Computed values

TaSn3S8 (P2/m), neutral missing S atom (V_S) (site 2 of 4), 24-atom host supercell, chemical potentials taken from the elemental phases
functional: rVV10
E_form: 1.5 eV

Ta2WSe2Te4 (P3m1)
functional: rVV10
near-Fermi-level density of states (DOS, window half-width ≈ 0.4 eV): 0.603 states/eV per atom

InGa5N3PAs2 (Cm)
functional: PET-OMAD-S (machine-learned potential)
volume: 17 A^3/atom

ZrPdAg (P6_3/mmc), (11-20) facet, 9.4 Å thick film
functional: HSE12s
near-Fermi-level density of states (DOS, window half-width ≈ 0.2 eV): 0.784 states/eV per atom

Pt9InSn2 (P4/mmm), substitutional Au on the Pt site (Au_Pt) (site 3 of 4), substitution level 1/36
functional: rev-vdW-DF2
near-Fermi-level density of states (DOS, window half-width ≈ 0.4 eV): 0.417 states/eV per atom

Fe4CoPd2Ni (I4/mmm)
functional: DFT-PBEsol
volume: 12 A^3/atom

ordered Ge1.75Si0.25C (P3m1), neutral missing C atom (V_C) (site 4 of 4), 36-atom host supercell, chemical potentials taken from the elemental phases
functional: DFT-HSE06
remark: doubtful: it includes the strain energy of another functional's geometry
E_form: 1.1 eV

CrPt5P (P4/mmm), substitutional Sb on the Cr site (Sb_Cr), substitution level 1/4
functional: OFR2
near-Fermi-level density of states (DOS, window half-width ≈ 0.4 eV): 0.605 states/eV per atom
spin polarisation in the vicinity of the Fermi level: 58.32 %
net spin magnetic moment per cell: 11.31 μB
highest spin magnetic moment among all atomic sites: 3.378 μB

Ba2AuO2I (R-3m), (11-20) facet, 10.8 Å thick film
functional: DFT-PBEsol
ionization energy: 3.8 eV

edgarite (Nb3FeS6), substitutional In on the Fe site (In_Fe), substitution level 1/4
functional: DFT-r2SCAN
remark: doubtful: the run may have ended in a false, metastable or unconverged electronic or spin state
average bond length at the dopant site (6 nearest neighbors): 2.967 Å
change in average atomic volume: 7.594 %

Sc3GaO6 (R-3), substitutional Ge on the Ga site (Ge_Ga) (site 1 of 2), substitution level 1/4
functional: r2SCAN+rVV10
remark: doubtful
net spin magnetic moment per cell: 0.451 μB
highest spin magnetic moment among all atomic sites: 0.024 μB

Pt5Al (P-62m), (10-10) facet, 12.4 Å thick film
functional: r2SCAN+SOC
remark: doubtful: it includes the strain energy of another functional's geometry
surface formation energy: 2.0 J/m^2

Li3AgGa2Al3 (P-62m)
functional: BEEF-vdW
calculated energy gap: 0.0 eV

AuPd2InSn2, (10-10)-oriented film, thickness t ≈ 12 Å (ordered-cell indices), Bi substitution at the outermost Sn sites
functional: DFT-PBEsol
vacuum work function: 4.2 eV

BaMgF4 (Cmcm), substitutional Cu on the Mg site (Cu_Mg), substitution level 1/4
functional: DFT-PBEsol
substitution energy: 6.2 eV

Ge8SSe5Te2 (Pm), substitutional P on the Te site (P_Te) (site 2 of 2), substitution level 1/4
functional: DFT-HSE06
calculated widest DOS gap near the Fermi level EF: 0.991 eV
calculated occupied-unoccupied gap: 0.000 eV

In2SeS, sheet
functional: DFT-PBEsol
ionization energy: 6.2 eV

MgZn7SSe7 (Cm), Cu substituting for Zn (site 5 of 5), 7.14% Cu
functional: r2SCAN+rVV10
remark: doubtful: the moment doesn't fit the electron count, so bands are partly filled on this k-mesh
calculated widest DOS gap near the Fermi level EF: 1.718 eV
calculated occupied-unoccupied gap: 0.000 eV

TaWReS6, substitutional Cl on the S site (Cl_S) (next to 1 Re and 2 W) in a sheet, substitution level 1/30
functional: TM
remark: doubtful
ionization energy: 5.0 eV

Hf4NiPd7Sn4 (P-43m)
functional: DFT-HSE06
near-Fermi-level density of states (DOS, window half-width ≈ 0.4 eV): 0.286 states/eV per atom

Co2Pt4CuAl (Cm)
functional: EAM (force field)
bulk modulus B0: 215 GPa

Pd5Te2 (C2/m), (100) facet, 12.4 Å thick film
functional: DFT-r2SCAN
remark: doubtful: the cells may differ in a second way, such as a distortion that only some of them made, so their differences needn't come from the stated change
near-Fermi-level density of states (DOS, window half-width ≈ 0.2 eV): 0.626 states/eV per atom

Ta4NbMo2C7 (Cm), neutral missing C atom (V_C) (next to 1 Mo, 2 Nb and 3 Ta), calculated in a cell of 42 atoms
functional: DFT-r2SCAN
average outward displacement of the defect's nearest neighbors: 0.103 Å
displacement d_max of the most displaced host atom: 0.179 Å

Cu2InMnSe4 (I-42m)
functional: PBEsol+DMFT
largest local d moment surviving at long times in the paramagnet: 4.345 μB
instantaneous d-shell moment (maximum over sites): 4.409 μB